Simulation summary

MgCdZn2Se4 (Amm2, #38)
functional: DFT-PBEsol
bulk elastic modulus: 57 GPa

PbB2ZrS3O3 (P1, #1)
functional: DFT-PBEsol
relative permittivity εr (electronic contribution, averaged over directions): 6.355
n_avg (long-wavelength limit, mean over directions): 2.521

zircon-type LuVO4 (I41/amd, #141), uniaxial strain ε = +2.4% along [001]
functional: DFT-r2SCAN
lowest Γ-point phonon frequency excluding acoustic modes (imaginary reported as negative): 100.3 cm^-1
relative permittivity εr (electronic contribution, averaged over directions): 4.149
n_avg (long-wavelength limit, mean over directions): 2.037
birefringence Δn (ne − no): 0.176

Ta3W5 (Im-3m, #229)
functional: EAM (force field)
lowest Γ-point phonon frequency excluding acoustic modes (imaginary reported as negative): 94.44 cm^-1

zinc-blende BeS (F-43m), -0.5% biaxial strain in the (111) plane
functional: optPBE-vdW
E_strain: 0.553 meV atom⁻¹
average in-plane stress (σxx + σyy)/2 (tensile > 0): -1.149 GPa

ZnInAl (P4/nmm, #129)
functional: DFT-PBEsol
formation energy: 0.05 eV/atom

Zr3HfCN3 (Amm2, #38), same cell size and shape as Zr3NbCN3
functional: DFT-PBEsol
intrinsic resistivity at 300 K: 11.9 uOhm cm

MgZrCuZn (F-43m, #216)
functional: DFT-r2SCAN
formation energy: -0.22 eV/atom